Compound, Symmetry, Case, Functional, Remark, Surface energy per unit area [J/m^2]
zinc-blende GaSb, F-43m, "(110) surface, 10.8 Å film", DFT-PBE, doubtful: it includes the strain energy of another functional's geometry, 0.48
Hf₃S₄, C2/m, "(001)-oriented surface, d_slab = 16.9 Å", DFT-PBE, doubtful: it includes the strain energy of another functional's geometry, 0.48
TiPtSi2, Pmn21, "(100) surface, 4.0 Å film", DFT (LDA), doubtful: it includes the strain energy of another functional's geometry, 1.61
bcc strontium, -, "(110)-oriented surface, d_slab = 16.5 Å", DFT-PBEsol, -, 0.40
BaZn₂Ga₂, P4/nmm, "(100)-oriented surface, d_slab = 6.8 Å", DFT-PBE, -, 0.72
NiAl₅, P2/m, "(001)-oriented surface, d_slab = 13.1 Å", PET-OMat-S (machine-learned potential), "doubtful: the cells may differ in a second way, such as a distortion that only some of them made, so their differences needn't come from the stated change", 0.69
perovskite MgGeO3, Pnma, "(100) surface, 10.3 Å film", SevenNet-0 (machine-learned potential), -, 1.11
Mg₅Zn₂O₇, C2/m, "(100)-oriented surface, d_slab = 9.4 Å", PBE+D3, doubtful: it includes the strain energy of another functional's geometry, 1.67
HfO2, P42/nmc, "(100) surface, 10.7 Å film", DFT-PBE, doubtful: it includes the strain energy of another functional's geometry, 1.02
InGaP2, Pmn21, "(100) surface, 10.0 Å film", MACE-MPA-0 (machine-learned potential), -, 0.61
CdHgSSe, P3m1, "(112̄0)-oriented surface, d_slab = 4.2 Å", DFT-r2SCAN, -, 0.23
Y₂Sc₃N₅, I4/mmm, "(110)-oriented surface, d_slab = 9.3 Å", vdW-DF-cx, doubtful: it includes the strain energy of another functional's geometry, 1.29
rhombohedral indium oxide, -, "(101̄1)-oriented surface, d_slab = 4.6 Å", PET-OMAD-S+D3(BJ) (machine-learned potential), -, 1.50
full-Heusler MnCo₂Ge, -, "(110)-oriented surface, d_slab = 6.0 Å", DFT-PBE, doubtful: it includes the strain energy of another functional's geometry, 2.11
CoNiSi4, P4/mmm, "(101) surface, 6.2 Å film", DFT-PBEsol, -, 1.50
ordered CdS₀.₅Se₀.₅, P6₃mc, "(101̄0)-oriented surface, d_slab = 7.3 Å", DFT-r2SCAN, -, 0.42
TaNbO₅, P2₁/m, "(010)-oriented surface, d_slab = 5.7 Å", DFT-PBEsol, -, 0.72
HfZrRu₂Sb₂, R3m, "(112̄0)-oriented surface, d_slab = 6.6 Å", PET-OMAD-S (machine-learned potential), doubtful: the cell's symmetry or starting geometry may have kept it from a lower structure, 1.50
WN (tungsten mononitride), P6₃mc, "(101̄0)-oriented surface, d_slab = 10.0 Å", DFT-PBE, doubtful: it includes the strain energy of another functional's geometry, 0.73
Ga2NP, P3m1, "(11-20) surface, 7.1 Å film", CHGNet 0.3.0 (machine-learned potential), -, 0.21
ilmenite-type cadmium metastannate, -, "(0001)-oriented surface, d_slab = 15.0 Å", MACE-MPA-0 (machine-learned potential), -, 0.63
LaAgF₄, R3̄m, "(112̄0)-oriented surface, d_slab = 4.1 Å", DFT-PBEsol, -, 0.34
FeB-type titanium monosilicide, -, "(001)-oriented surface, d_slab = 7.4 Å", rev-vdW-DF2, doubtful: it includes the strain energy of another functional's geometry, 2.70
ε-titanium hydride, -, "(101)-oriented surface, d_slab = 5.1 Å", DFT-r2SCAN, doubtful: it includes the strain energy of another functional's geometry, 1.37
AgCu₂, P3̄m1, "(101̄0)-oriented surface, d_slab = 7.0 Å", DFT-r2SCAN, -, 1.25
Mg2HgZnSe4, Cm, "(010) surface, 4.2 Å film", DFT-PBEsol, -, 0.31
CsGeBr₂Cl, Cm, "(010)-oriented surface, d_slab = 4.0 Å", PET-MAD-S 1.6+D3(BJ) (machine-learned potential), -, 0.19
MnFe₂Co₂, Imm2, "(010)-oriented surface, d_slab = 6.9 Å", DFT-r2SCAN, doubtful: it includes the strain energy of another functional's geometry, 1.84
pyrite-type palladium diselenide, -, "(001)-oriented surface, d_slab = 12.4 Å", DFT-PBE, -, 0.20
tetragonal magnesium hydride, -, "(001)-oriented surface, d_slab = 9.0 Å", DFT-PBE, -, 0.68
L12 MnNi3, Pm-3m, "(111) surface, 8.1 Å film", DFT (LDA), doubtful: it includes the strain energy of another functional's geometry, 2.70
Ti₂CoCu, P2₁/m, "(010)-oriented surface, d_slab = 4.5 Å", DFT (LDA), -, 2.48